Calculated properties

At the r2SCAN level, Y7InV8O32 [I-4, No. 82] shows a modulus of rigidity of 61 GPa and a Young modulus of 162 GPa.

At the HSE06 level, NaCuO [I4/mmm, No. 139] shows a calculated direct band gap of 2.75 eV, a theoretical density of 3.71 g/cm^3 and an energy above the convex hull of competing phases of -80 meV atom⁻¹.